Computed values

Compound	Symmetry	Theory	Average partial charge on yttrium by Bader partitioning [e]	Average partial charge on palladium by Bader partitioning [e]	Average partial charge on silver by Bader partitioning [e]
Y2PdAg6	C2/m	r2SCAN	1.69	-0.92	-0.41